C15H13Br4NO4 (space group P-1); r²SCAN+rVV10 shifted to the HSE06 gap; n_∞: 1.85; electronic contribution to the dielectric constant: 3.41; index of refraction at 589 nm: 1.92; Δn(λ → ∞): 0.370; optical birefringence at 589 nm: 0.469; ν_d: 13